We ran PBE on the (100) facet of dizirconium silicide (Zr2Si) (I4/mcm, tetragonal) (6.6 Å thin film) and found that its theoretical band gap is 0.00 eV. Experiment gives bulk Zr2Si (tetragonal, I4/mcm) a band gap of 0 eV (metallic, no gap). When IrNi2Cu(110) surface (Pmmm, orthorhombic) (8.5 Å thin film) is calculated with WC (remark: doubtful: it includes the strain energy of another functional's geometry), the surface energy is 2.22 J/m2.